[ωB97M-V/SMD//B3LYP-D4] Ga–O bond cleavage in Ga(OH)F(H₂O)-OGa(OH)₂(H₂O) (a cluster model of Ga₂O₃) by HF₂⁻ in aqueous solution, pathway with the entering group first bound to the metal, at 1 M etchant with 3 more explicit waters (remark: this method missed its lab check; includes the metal's uptake of water; the metal may hold too few waters; forms with a further bridge, which can be much lower, were left out): electronic energy of the reactant complex relative to the isolated reactants = -110.9 kJ mol⁻¹, electronic energy of the first transition state (Ga-F bond formation) relative to the separated reactants = -89.7 kJ mol⁻¹
[ωB97M-V/SMD//B3LYP-D4] reaction of aqueous HF₂⁻ with Si(SiH₃)₃-Br (a cluster model of Si after halogen etching) that breaks the Si-Br bond, 4 additional explicit water molecules, 1 M etchant, associative mechanism (remark: this method missed its lab check): electronic energy of the reactant complex relative to the isolated reactants = -39.9 kJ mol⁻¹, adduct-intermediate electronic energy measured from the reactants at infinite separation = -69.8 kJ mol⁻¹, ΔEel(separated reactants → product complex) = -98.4 kJ mol⁻¹
[ωB97M-V/SMD//B3LYP-D4] cleavage of the Si–H bond in SiH(SiH₃)F-H (Si cluster model) by aqueous HF₂⁻, 3 additional explicit water molecules, 1 M etchant, associative mechanism (remark: this method missed its lab check): electronic energy of the reactant complex relative to the isolated reactants = -28.9 kJ mol⁻¹, adduct-intermediate electronic energy measured from the reactants at infinite separation = -53.3 kJ mol⁻¹, electronic energy of the second transition state relative to the separated reactants (Si-O forms, Si-H breaks and H transfer) = 8.2 kJ/mol, ΔEel(separated reactants → product complex) = -131.0 kJ mol⁻¹
[ωB97M-V/SMD//B3LYP-D4] the aqueous cleavage of the Si-H bond of SiH2(GeH3)-H (a cluster model of SiGe) by water (helped by H3PO4), 3 further explicit waters, etchant at 1 mol/L, direct path with no adduct (remark: this method missed its lab check): electronic energy of the reactant complex relative to the isolated reactants = -24.2 kJ mol⁻¹, ΔE(TS) from separated reactants, Si–O formation, Si–H cleavage, 4 H transfers = 87.2 kJ mol⁻¹, ΔEel(separated reactants → product complex) = -55.4 kJ mol⁻¹
[ωB97M-V/SMD//B3LYP-D4] acid hydrolysis of the Si–C bond in the low-k organosilicate cluster model Si(CH₃)(OH)₂-CH₃ by aqueous H₃O⁺, dissociative mechanism, 3 additional explicit waters, etchant concentration 1 mol/L (remark: this method missed its lab check; probably too high, as the hydronium must stay beside the bond): electronic energy of the reactant complex relative to the isolated reactants = -37.8 kJ mol⁻¹, electronic energy of the first transition state relative to the separated reactants (Si-C breaks and H transfer) = 101.8 kJ/mol, electronic energy of the intermediate relative to the separated reactants (with the bond broken and nothing in its place) = 59.2 kJ/mol, ΔEel(separated reactants → product complex) = -117.8 kJ mol⁻¹
[ωB97M-V/SMD//B3LYP-D4] the aqueous cleavage of the Si-Si bond of Si(OH)3-Si(SiH3)3 (a cluster model of silicon) by HF, 3 further explicit waters, etchant at 1 mol/L, associative path (remark: this method missed its lab check): electronic energy of the reactant complex relative to the isolated reactants = -41.9 kJ mol⁻¹, electronic energy of the first transition state (Si-F bond formation) relative to the separated reactants = -14.0 kJ mol⁻¹, ΔE_elec of the first intermediate (adduct) vs. separated reactants = -27.5 kJ mol⁻¹, electronic energy of TS2 (Si–Si bond cleavage) relative to separated reactants = -14.9 kJ mol⁻¹, electronic energy of the second intermediate (bond cleaved, new group on the central atom) relative to the separated reactants = -35.8 kJ mol⁻¹, TS3 electronic energy (H transfer, vs. free reactants) = -26.9 kJ mol⁻¹
[ωB97M-V/SMD//B3LYP-D4] the aqueous cleavage of the Ge-Si bond of Ge(SiH3)(OH)2-SiH3 (a cluster model of SiGe) by OH⁻, 6 further explicit waters, etchant at 1 mol/L, associative path (remark: this method missed its lab check): electronic energy of the reactant complex relative to the isolated reactants = -63.6 kJ mol⁻¹, electronic energy ΔE of transition state 1 (2 hydrogen transfers and Ge–O bond formation) referenced to the free reactants = -32.6 kJ mol⁻¹, ΔE_elec of the first intermediate (adduct) vs. separated reactants = -52.4 kJ mol⁻¹, ΔE(TS2, Ge–Si cleavage) relative to separated reactants = 2.4 kJ mol⁻¹, electronic energy of the second intermediate (bond cleaved, new group on the central atom) relative to the separated reactants = 1.4 kJ mol⁻¹, TS3 electronic energy (H transfer, vs. free reactants) = 16.3 kJ mol⁻¹
[ωB97M-V/SMD//B3LYP-D4] Ga-O bond cleavage by H₃PO₄ in aqueous solution in Ga(OH)₂(H₂O)-OZn(OH)(H₂O)₂ (a cluster model for In, Ga, Zn or Sn oxides such as IGZO or ITO), 3 additional explicit water molecules, 1 M etchant, direct pathway without adduct formation (remark: this method missed its lab check; includes the metal's uptake of water; the metal may hold too few waters; forms with a further bridge, which can be much lower, were left out): electronic energy of the reactant complex relative to the isolated reactants = -140.9 kJ mol⁻¹, electronic energy of the transition state relative to the separated reactants (Ga-O forms, Ga-O breaks and H transfer) = -92.9 kJ/mol, ΔEel(separated reactants → product complex) = -141.5 kJ mol⁻¹